Calculated properties

We ran DFT-PBE on the (110) surface of Li2RhGa (F-43m) (4.2 Å film) (remark: doubtful: it includes the strain energy of another functional's geometry) and found that its surface energy is 0.93 J/m2.